DFT results

Within B3LYP-D4/C-PCM, the first transition state in the aqueous cleavage of the Si-Si bond of SiF2-Si on an edge of a ten-atom cage cut from silicon and capped with H, as on a (100) face (a cluster model of silicon) by HF2⁻ (3 further explicit waters, etchant at 1 mol/L, associative path; at this point: Si-F forms) is found to have a Si–Si_LG distance (LG: leaving group) of 2.344 Å, an imaginary frequency magnitude of 102 cm-1, a Si···F distance for the bond being formed of 2.399 Å and an attack angle relative to the bond to the leaving group of 82 °. Within B3LYP-D4/C-PCM, the first transition state in the aqueous cleavage of the Si-Si bond of Si(OH)3-SiH3 (a cluster model of silicon) by HF (3 further explicit waters, etchant at 1 mol/L, associative path; at this point: Si-F forms and 2 H transfers) is found to have a Si–Si_LG distance (LG: leaving group) of 2.343 Å, an imaginary frequency magnitude of 507 cm-1, a Si···F distance for the bond being formed of 1.972 Å and an attack angle relative to the bond to the leaving group of 82 °. the transition state of the gas-phase oxidative addition CuCp + Si2H6 → Cu(SiH3)2Cp (singlet PES) was studied in ωB97X-D3(BJ), where its breaking-bond distance r(Si–Si) equals 2.41 Å, its MBO of the breaking Si–Si bond equals 0.74, its Cu-Si distance (shorter forming bond) equals 2.31 Å, its Cu-Si Mayer bond order (shorter forming bond) equals 0.52, its Cu-Si distance (longer forming bond) equals 2.47 Å and its Cu-Si Mayer bond order (longer forming bond) equals 0.34. the first intermediate in the aqueous cleavage of the Si-Si bond of SiHF2-SiH3 (a cluster model of silicon) by F⁻ (3 further explicit waters, etchant at 1 mol/L, associative path; at this point: adduct) was studied in B3LYP-D4/C-PCM, where its Si–Si_LG distance (LG: leaving group) equals 2.355 Å. the intermediate in the aqueous oxidation of the Si-Si bond of SiH2F-SiH3 (a cluster model of silicon) by H2O2 (3 further explicit waters, etchant at 1 mol/L, multistep oxidation; at this point: adduct) was studied in B3LYP-D4/C-PCM, where its Si–Si_LG distance (LG: leaving group) equals 2.366 Å, its new-bond length d(Si–O) equals 1.926 Å and its angle θ between the newly formed bond and the bond to the leaving group (LG) equals 87 °. the second transition state in the aqueous cleavage of the Si-Si bond of Si(SiH3)(PH2)(OH)-SiH3 (a cluster model of silicon with phosphorus) by OH⁻ (3 further explicit waters, etchant at 1 mol/L, associative path; at this point: Si-Si breaks) was studied in B3LYP-D4/C-PCM, where its Si–Si_LG distance (LG: leaving group) equals 3.171 Å and its imaginary frequency magnitude equals 40 cm-1. Within B3LYP-D4/C-PCM, the second intermediate in the aqueous cleavage of the Si-Si bond of SiH(GeH3)2-SiH3 (a cluster model of SiGe) by F⁻ (3 further explicit waters, etchant at 1 mol/L, associative path; at this point: with the bond broken and a new group on the center) is found to have a Si–Si_LG distance (LG: leaving group) of 5.142 Å, a new-bond length d(Si–F) of 1.682 Å and an angle θ between the newly formed bond and the bond to the leaving group (LG) of 150 °. Within B3LYP-D4/C-PCM, the second transition state in the aqueous cleavage of the Si-Si bond of SiH-Si across the dimer of a nine-atom cage cut from Si(100) and capped with H (a cluster model of silicon) by OH⁻ (3 further explicit waters, etchant at 1 mol/L, associative path; at this point: Si-Si breaks) is found to have a Si–Si_LG distance (LG: leaving group) of 2.532 Å and an imaginary frequency magnitude of 64 cm-1.